Calculated properties

PBE gives BiMn₂VO₇ (Cm) ((001) plane strained biaxially by -1%) a m_e* of 1.11 m_e.
PBE+SOC predicts that Zr₂S₃Se (P3m1) (remark: doubtful: the gap is so narrow that the bands may be inverted) has a m_e* of 0.55 m_e.
vdW-DF-cx predicts that SnC₂O₆ (C2) has a m_e* of 0.70 m_e.
PBE+D3(BJ) gives CdMgZn₂Se₄ (P-42m) ((110) plane strained biaxially by +2.4%) a m_e* of 0.10 m_e.
PBE predicts that ZnSnO₃ (zinc metastannate) (R3c) (+3% biaxial (0001) strain at constant perpendicular cell length) has a m_e* of 0.14 m_e.
PBE predicts that Si₅GeN₈ (Pm) ((001) plane strained biaxially by +3%) has a m_e* of 0.45 m_e.
r²SCAN predicts that K2LiVS4 (Fddd) has a m_e* of 1.72 m_e.
r²SCAN gives PbCd₄S₅ (C2/m) a m_e* of 0.31 m_e.
LAK gives an ultrathin sheet of MoWS₄ (uniaxial ΔL/L_0 = +3% along the in-plane direction orthogonal to a shortest lattice vector) a m_e* of 0.38 m_e.
LDA gives Na₆SiWO₈ (P2) a m_e* of 3.26 m_e.
mBJ gives Cd4Mg3ZnTe8 (I-4m2) (at 1.5 GPa) a m_e* of 0.19 m_e.
LDA predicts that Mg₂PbZnTe₄ (R3m) has a m_e* of 0.51 m_e.
PBEsol predicts that Na3AsSe4 (P-421c) (+2.25% biaxial strain in the (001) plane) has a m_e* of 0.46 m_e.
GLLB-SC gives GeSi₃O₈ (P2/m) a m_e* of 0.52 m_e.
SCAN predicts that pyrochlore-type lanthanum zirconate (under uniaxial strain of -2.4% in the [001] direction, other dimensions fixed) has a m_e* of 1.03 m_e.
PBEsol predicts that Cs₂GeF₆ (cesium hexafluorogermanate) (Fm-3m) has a m_e* of 0.63 m_e.
r²SCAN gives HfGeSiO6 (P2) a m_e* of 0.61 m_e.
PBEsol predicts that Zn₂SSe (P3m1) ((0001) plane strained biaxially by +3%) has a m_e* of 0.12 m_e.
PBEsol predicts that 27R-silicon carbide (R3m) has a m_e* of 0.39 m_e. Experimentally, SiC (phase not stated) has an electron mass of 0.6 m_e.
r²SCAN gives rhombohedral aluminium carbide ((0001) plane strained biaxially by +1.5%) (remark: doubtful) a m_e* of 0.35 m_e.
PBE gives CsAu₂Br₃ (Cmcm) a m_e* of 0.43 m_e.
LDA gives Pb₂ZrHfO₆ (R3m) a m_e* of 0.33 m_e.
r2SCAN+D3(BJ) gives demicheleite-(I) (bismuth sulfide iodide) a m_e* of 0.36 m_e.
PBEsol predicts that an ultrathin sheet of WTe₂ (tungsten telluride) (uniaxial Δa/a_0 = -1.5%, with a the shortest lattice vector) (remark: doubtful) has a m_e* of 0.45 m_e.
GLLB-SC predicts that PbGeO₂ (Cm) has a m_e* of 0.55 m_e.
PBE gives SnC₇ (P-43m) a m_e* of 0.51 m_e.
PBE gives SnC2Si9 (P3) (+1% biaxial strain in the (0001) plane) a m_e* of 0.30 m_e.
LDA gives Ba₂GeTe₃ (P-3m1) a m_e* of 0.21 m_e.
LAK gives ferruccite (sodium fluoroborate) (Cmcm) a m_e* of 0.62 m_e.
PBEsol+D3(BJ) gives SnSi₃O₈ (P2/m) a m_e* of 0.41 m_e.
PBE+D3 gives Ga3PAsSb (Imm2) a m_e* of 0.04 m_e.
r²SCAN predicts that InAgTi₂O₆ (I-42m) has a m_e* of 0.39 m_e.